Calculated properties

According to DFT-r2SCAN, the (010) surface plane of GaTaO$_{4}$ (Pna2$_{1}$, orthorhombic) (13.9 Å thick film) has an E$_{surf}$ of 1.80 J/m^2.

According to r²SCAN+SOC, the (100) surface of monoclinic HfO2 (P21/c) (5.0 Å film) (remark: doubtful: it includes the strain energy of another functional's geometry) has an E$_{surf}$ of 1.77 J/m^2.

According to DFT-HSE06, the (100) surface plane of AgHg$_{2}$AlS$_{4}$ (I$\bar{4}$2m, tetragonal) (11.5 Å thick film) has an E$_{surf}$ of 0.34 J/m^2.

At the SevenNet-0 (machine-learned potential) level, the (001) surface plane of Ir$_{2}$O$_{2}$F$_{3}$ (C2/c, monoclinic) (10.8 Å thick film) shows an E$_{surf}$ of 0.89 J/m^2.

At the DFT-HSE06 level, the (010) surface plane of LaIrIn$_{2}$ (Cmcm, orthorhombic) (10.2 Å thick film) (remark: doubtful: it includes the strain energy of another functional's geometry) shows an E$_{surf}$ of 0.94 J/m^2.

According to HSE12, the (010) surface of NaHgSe (C2/m) (10.7 Å film) (remark: doubtful: it includes the strain energy of another functional's geometry) has an E$_{surf}$ of 0.19 J/m^2.

At the EAM (force field) level, the (110) surface plane of TiAu$_{2}$Al (Fm$\bar{3}$m, cubic) (11.3 Å thick film) shows an E$_{surf}$ of 1.00 J/m^2.

At the rev-vdW-DF2 level, the (100) surface plane of ZrNiGe (P4/nmm, tetragonal) (13.3 Å thick film) (remark: doubtful: it includes the strain energy of another functional's geometry) shows an E$_{surf}$ of 2.28 J/m^2.

According to PET-OMat-S (machine-learned potential), the (11-20) surface of RhCu2Al3 (P-3m1) (8.4 Å film) has an E$_{surf}$ of 1.23 J/m^2.

According to DFT-HSE06, the (101) surface of Ir3Si (I4/mcm) (6.6 Å film) (remark: doubtful: it includes the strain energy of another functional's geometry) has an E$_{surf}$ of 2.59 J/m^2.

At the DFT-r2SCAN level, the (110) surface of ZnBr2 (I-42d) (10.2 Å film) shows an E$_{surf}$ of 0.24 J/m^2.

At the DFT-r2SCAN level, the (100) surface plane of HfVGe (P4/nmm, tetragonal) (11.0 Å thick film) shows an E$_{surf}$ of 2.59 J/m^2.

According to r²SCAN+D3(BJ), the (110) surface plane of Hg$_{2}$As$_{3}$Br (C2/c, monoclinic) (12.1 Å thick film) (remark: doubtful: it includes the strain energy of another functional's geometry) has an E$_{surf}$ of 0.40 J/m^2.

According to DFT-r2SCAN, the (100) surface plane of YbGa$_{2}$Al$_{2}$ (I4/mmm, tetragonal) (4.1 Å thick film) has an E$_{surf}$ of 1.05 J/m^2.

According to DFT (LDA), the (010) surface of InAl4P2As3 (Cm) (8.0 Å film) (remark: doubtful: it includes the strain energy of another functional's geometry) has an E$_{surf}$ of 0.90 J/m^2.

At the DFT (LDA) level, the (010) surface plane of MgRhSi$_{2}$ (Cmcm, orthorhombic) (8.9 Å thick film) (remark: doubtful: it includes the strain energy of another functional's geometry) shows an E$_{surf}$ of 1.42 J/m^2.

According to DFT-HSE06, the (110) surface plane of ordered InP$_{0.5}$Sb$_{0.5}$ (I$\bar{4}$2d, tetragonal) (4.4 Å thick film) has an E$_{surf}$ of 0.41 J/m^2.

According to PET-MAD-S 1.6 (machine-learned potential), the (100) surface plane of BaAg$_{2}$Zn$_{2}$ (I4/mmm, tetragonal) (4.7 Å thick film) has an E$_{surf}$ of 0.67 J/m^2.

At the TPSS level, the (11$\bar{2}$0) surface plane of ordered In$_{0.6}$Al$_{0.4}$Sb (R3m, rhombohedral) (9.0 Å thick film) (remark: doubtful: it includes the strain energy of another functional's geometry) shows an E$_{surf}$ of 0.38 J/m^2.

According to DFT-HSE06, the (001) surface plane of PdAuBi$_{4}$ (P2$_{1}$/c, monoclinic) (10.2 Å thick film) (remark: doubtful: it includes the strain energy of another functional's geometry) has an E$_{surf}$ of 0.29 J/m^2.

According to r²SCAN+SOC, the (100) surface plane of CaTi$_{2}$Ga$_{4}$ (I4/mmm, tetragonal) (6.8 Å thick film) (remark: doubtful: it includes the strain energy of another functional's geometry) has an E$_{surf}$ of 1.48 J/m^2.

At the SG4 level, the (10$\bar{1}$0) surface plane of Pt$_{3}$SeTe$_{5}$ (P31m, trigonal) (6.0 Å thick film) (remark: doubtful: it includes the strain energy of another functional's geometry) shows an E$_{surf}$ of 0.87 J/m^2.

At the DFT-r2SCAN level, the (10$\bar{1}$1) surface plane of Cu$_{2}$Ni$_{3}$Ge$_{2}$ (R$\bar{3}$m, rhombohedral) (10.1 Å thick film) shows an E$_{surf}$ of 1.86 J/m^2.

According to DFT-PBEsol, the (110) surface plane of NaLi$_{2}$AsO$_{4}$ (Pmn2$_{1}$, orthorhombic) (8.4 Å thick film) has an E$_{surf}$ of 0.45 J/m^2.

According to MACE-MPA-0 (machine-learned potential), the (010) surface plane of ordered In$_{0.5}$Ga$_{0.5}$As (Pmc2$_{1}$, orthorhombic) (14.4 Å thick film) has an E$_{surf}$ of 0.47 J/m^2.

According to DFT (LDA), the (100) surface plane of Ag$_{3}$Cu$_{4}$ (I4/mmm, tetragonal) (5.7 Å thick film) (remark: doubtful: it includes the strain energy of another functional's geometry) has an E$_{surf}$ of 1.88 J/m^2.

At the PET-OMat-S (machine-learned potential) level, the (11-20) surface of RbZnP (P63/mmc) (6.1 Å film) shows an E$_{surf}$ of 0.38 J/m^2.

According to PET-MAD-S 1.6 (machine-learned potential), the (001) surface plane of Hf$_{2}$Mo$_{2}$C$_{3}$ (C2/m, monoclinic) (5.2 Å thick film) has an E$_{surf}$ of 2.35 J/m^2.

According to r²SCAN+D3(BJ), the (010) surface plane of Al$_{3}$B$_{2}$P$_{4}$As (Cm, monoclinic) (3.6 Å thick film) has an E$_{surf}$ of 0.86 J/m^2.

According to r²SCAN+SOC, the (001) surface of rock-salt InAs (Fm-3m) (11.3 Å film) (remark: doubtful: it includes the strain energy of another functional's geometry) has an E$_{surf}$ of 0.36 J/m^2. Measurements on InAs (F-43m) find a surface energy of 0.43 J/m² (single crystal, (110) face, indentation).

According to DFT-HSE06, the (110) surface plane of CaMgY$_{2}$ (P4/mmm, tetragonal) (10.6 Å thick film) (remark: doubtful: it includes the strain energy of another functional's geometry) has an E$_{surf}$ of 0.84 J/m^2.

According to PET-OMAD-S (machine-learned potential), the (10$\bar{1}$0) surface plane of CsMgI$_{3}$ (P6$_{3}$/mmc, hexagonal) (7.0 Å thick film) has an E$_{surf}$ of 0.05 J/m^2.